[HISS] V2NiSi2 (Immm): volume = 12.2 Å^3/atom